* C2NbZr (space group R-3m, No. 166): r2SCAN meta-GGA ρ(300 K) 23.0 μΩ-cm [lab value: Zr0.5Nb0.5C (alloy, Fm-3m): resistivity 68 μΩ cm (before irradiation)]
* Na2Cu2HfTe4 (space group C2/m): r2SCAN meta-GGA formation enthalpy -0.74 eV per atom
* K2SSb2Se3 (space group P1, No. 1): DFT-LDA (remark: doubtful: it includes the strain energy of another functional's geometry) formation enthalpy -0.68 eV per atom
* Ir2NiW (space group P4/mmm, No. 123): r2SCAN meta-GGA average volume per atom 13.7 A^3/atom
* AlO4V (space group Cmcm, No. 63): LC-ωPBE calculated E_gap 10.22 eV
* Be7CdS5Se3 (space group P3m1, No. 156): DFT (PBEsol) formation enthalpy -0.88 eV per atom
* ScPt2Sn (space group P63/mmc): DFT (PBEsol) wavenumber of the lowest-lying optical phonon at the Brillouin zone centre (negative if imaginary) 46.26 cm-1, phonon contribution to the basal-plane electrical resistivity at room temperature 15.71 μΩ-cm, 300 K lattice-scattering resistivity along c 50.88 μΩ-cm, total EPC strength λ 0.340, electron mean free path (EMFP) at room temperature 8.360 nm
* Na2CdSnTe4 (space group I-4): r2SCAN meta-GGA formation enthalpy -0.65 eV per atom
* alpha2-AlTi3: HSE06 hybrid DFT formation enthalpy -0.30 eV per atom [lab value: formation enthalpy -23.5 kcal/mol (298 K)]
* Cr3Si-type Nb3Pt: r2SCAN meta-GGA (remark: without LO-TO splitting) highest Γ-point phonon frequency 258 cm-1
* NaLiBe2Bi2 (space group P-3m1): PET-OMAD-S (machine-learned potential) arithmetic mean of the Voigt and Reuss shear moduli 10.78 GPa, E_Hill 29.08 GPa, stiffness matrix element C11 86.79 GPa, stiffness matrix element C12 26.93 GPa, stiffness matrix element C13 12.71 GPa, stiffness matrix element C33 38.94 GPa
* B4Ga3P7 (space group I-4m2, No. 119), under 3 GPa pressure: MACE-MPA-0 (machine-learned potential) average volume per atom 14.5 A^3/atom
* Al5IrNi2Ru2 (space group P4mm, No. 99), -3% strain applied along the [100] axis: r2SCAN meta-GGA electronic DOS in a window of about ±0.2 eV centered on the Fermi energy 0.401 states/eV per atom, energy relative to the unstrained structure 8.980 meV per atom, tension-positive uniaxial stress -7.736 GPa
* Mg4SSeTe2 (space group P3m1): r2SCAN meta-GGA average volume per atom 28.9 A^3/atom
* V2W (space group Fd-3m, No. 227): PBEsol+DMFT calculated E_gap 0.00 eV
* FrO2Pd (space group Cmcm, No. 63): r2SCAN meta-GGA electronic DOS in a window of about ±0.2 eV centered on the Fermi energy 0.675 states/eV per atom
* Ti3Mn2Fe (space group P4/mmm): r2SCAN meta-GGA (remark: doubtful) average volume per atom 13.7 A^3/atom
* Ba3Sc4O9 (space group R-3): r2SCAN meta-GGA cell length a 5.791 Å, c lattice constant 23.80 Å, volumetric mass density 5.302 g/cm3, avg. NN distance rNN 2.195 Å
* Ga3AlN2As2 (space group P3m1): HSE06 hybrid DFT average volume per atom 16.4 A^3/atom
* TiSnPtS6 (space group P3m1): HSE06+D3(BJ) calculated E_gap 0.78 eV
* Sn2GeSTe2 (space group P3m1), at 4 GPa: r2SCAN meta-GGA (remark: doubtful) average lattice thermal conductivity at room temperature 1.206 W/m-K, 300 K lattice thermal conductivity (LTC) transverse to the c axis 1.221 W/m-K, lattice thermal conductivity in the c direction at room temperature 1.175 W/m-K, mean κ_lat of the monoisotopic crystal at room temperature 1.210 W/m-K
* cubic perovskite FeO3Sr, -1.5% biaxial strain parallel to (110): DFT (PBEsol) average volume per atom 10.6 A^3/atom
* InTi2W (space group P4/mmm, No. 123): PET-OMat-S (machine-learned potential) average volume per atom 17.7 A^3/atom
* Al4AsBi3 (space group P-43m, No. 215): DFT (PBEsol) wavenumber of the lowest-lying optical phonon at the Brillouin zone centre (negative if imaginary) 42.03 cm-1